DFT results

Task: estimate the rev-vdW-DF2 result for CH3C* + O* -> CH2C* + OH* on Rh (100).
Answer: r(C···H) of the scissile bond in the transition structure 1.43 Å, TS H···O distance (bond formation) 1.41 Å, absolute value of the transition-state imaginary frequency, frozen slab 1553 1/cm, transition-state net Bader charge of the adsorbate -0.99 e and ΔZPE‡ (forward) -0.14 eV

Q: What does rev-vdW-DF2 give for the reaction C2H6* → C2H5* + H* on Ir(100)?
A: The r(C···H) of the scissile bond in the transition structure is 1.45 Å, the absolute value of the transition-state imaginary frequency, frozen slab is 824 1/cm, the transition-state net Bader charge of the adsorbate is 0.07 e and the ΔZPE‡ (forward) is -0.10 eV.